{"formula": "InGaZnO₄ with an amorphous structure", "case": "In atom (bonded to 5 O; 3.79 Å from the defect) at an O vacancy holding two H (charge 0; as one H on metal and a hydroxyl; the missing O was bonded to 3 In; nearest metals In at 2.0 Å, In at 2.1 Å, In at 2.3 Å, Zn at 3.0 Å and Zn at 3.2 Å)", "xc": "LAK on r²SCAN geometries", "remark": "such values missed their lab check, which had only other elements; a learned potential made the glass; it may ionize in a larger cell; includes a lasting rearrangement of the glass", "¹¹⁵In C_Q [MHz]": 377}